Calculated properties

A surface N atom (bonded to 2 H and Si, and to Zr of the adsorbate; donating an H bond to N; 0.1 Å above the adsorbate-free surface's top heavy atom; one of 3 alike) beside the adsorbed product of the step N-ZrCl3* + NH3 → N-ZrCl2(NH2)* + HCl (earlier: ZrCl4 binds at N-H and loses Cl as HCl) on β-Si3N4(0001) termination carrying 6.0 NH2 + 6.0 NH per nm² (coverage = 0.67/nm2) was studied in PBEsol ΔSCF on r2SCAN+rVV10 geometries (remark: its lab check passed, but had no case like this; the product may have lower forms), where its N 1s XPS peak position on a binding-energy scale zeroed at the adsorbate-free surface's vacuum level and calibrated with one measured line equals 402.17 eV and its nitrogen 1s core-electron binding energy shift (ΔCEBE) from the same level in the substrate equals 1.62 eV. An N atom (in C8H24N4Ta; bonded to 2 C and Ta, and to Al of the surface; one of 2 alike) of reacted Ta(NMe2)5 (split into C8H24N4Ta (on Al and O) and C2H6N (on Al)) on pristine α-Al2O3(0001) (coverage = 0.73/nm2) was studied in HSE06 ΔSCF on r2SCAN+rVV10 geometries (remark: its lab check passed, but had no case like this; other products may be lower), where its N 1s XPS peak position on a binding-energy scale zeroed at the adsorbate-free surface's vacuum level and calibrated with one measured line equals 404.42 eV.